Simulation summary

According to r2SCAN ΔSCF on r2SCAN+rVV10 geometries, a C atom (bonded to 3 H and S) of intact adsorbed MeSH on OH-terminated anatase TiO2(001) (4.7 terminal OH nm⁻²) (surface coverage 0.78 nm⁻²) (remark: its lab check passed, but had no case like this; the real surface's full reconstruction is left out) has a C 1s binding energy (referenced to the vacuum level of the adsorbate-free surface, calibrated to one measured line) of 290.82 eV. According to DFT (PBEsol), an ordered substitutional alloy with Sb occupying 1/8 of the P sites in InP (#216) (F-43m In8P7Sb cell, zero net charge, (111)[11-2] shear deformation with all other strains free to relax) (remark: not checked against measurements; earlier instabilities weren't tested) has an ideal shear strength τ_max (first peak of true stress vs. strain) of 3.31 GPa, an engineering shear strain γm corresponding to the stress maximum of 24.5 % and a relative change in theoretical shear strength compared with the undoped material of -16.8 %. According to r2SCAN+rVV10, Se-substitutional Sb in freestanding ML 1T-ZrSe2 (remark: such values missed their lab check) has a transition level ε(+2/+1) measured from the VBM of 0.08 eV, a transition level ε(+2/+1) measured down from the CBM of 0.76 eV, a (+2/+1) charge transition level relative to the vacuum level of -5.91 eV, a transition level ε(+1/0) measured from the VBM of 0.33 eV, a transition level ε(+1/0) measured down from the CBM of 0.51 eV and a (+1/0) charge transition level relative to the vacuum level of -5.65 eV. According to optB88-vdW//rev-vdW-DF2, SiH2I adsorbed on Si-terminated C54-TiSi2(111) precovered with 1.7 C6H6 per nm² (1.82 nm² cell) (remark: the same calculation in rev-vdW-DF2 missed its lab check on clean surfaces; the clean surface's cell may differ in width) has a change in adsorption energy relative to the clean surface (positive = weaker binding) of -0.20 eV. According to r2SCAN+rVV10, the band of the Si-O stretch of O bonded to Mo and Si (mixed with the Mo-O stretch of O bonded to Mo and Si; one mode per cell) at the reacting site after the step O-MoCl4* + BEt3 → O-MoEtCl3* + BEt2Cl (earlier: MoCl5 binds at O-H and loses Cl as HCl) on low-cristobalite SiO2(101) (single-silanol coverage: 4.9 nm⁻²) (supercell cross-section 1.6 nm²) (remark: not checked against measurements; the product may have lower forms) has an infrared intensity per cell for polarization perpendicular to the surface of 520 km/mol. According to r2SCAN meta-GGA, a Ga vacancy with added 2 H near the interface of SiO2 on the polar faces of GaN (d = 3.3 Å into GaN, interface 1: Ga-polar GaN(0001)/SiO2) (remark: one site in one model; the defect moves or rebonds away from this site; not checked against measurements) has a binding energy (positive if bound) relative to 2 separate atoms of interstitial H 4.8 Å into the GaN (Fermi level at the VBM of GaN) of 4.01 eV. According to harmonic transition-state theory on optB88-vdW//rev-vdW-DF2, the surface step cod* + O* → cyclo[CCH2CH2CHCHCH2CH2CH]* + OH* on Ir(100) (cod: 1,5-cyclooctadiene) (remark: the same calculation in rev-vdW-DF2 missed its lab check on barriers) has a log10 k_fwd (s⁻¹ per site, unit coverages) at 200 °C of 5.4, a log10 k_fwd (s⁻¹ per site, unit coverages) at 300 °C of 6.7, a log10 k_fwd (s⁻¹ per site, unit coverages) at 400 °C of 7.6 and a lg(k_rev/s⁻¹) at 300 °C, site-normalised, unit coverages of 5.3. According to B3LYP-D4/C-PCM, the aqueous cleavage of the Si-O bond of Si(OH)2-O in the ring Si(OH)2O(SiH2O)4 (a cluster model of SiO2) by F⁻ with NH4⁺ (reactants plus 3 explicit H2O, preformed etchant complex conc. 1 M, associative mechanism) (remark: this method missed its lab check) has a rise in G at 25 °C evaluated between the same two points as the ωB97M-V barrier of 65.5 kJ mol⁻¹.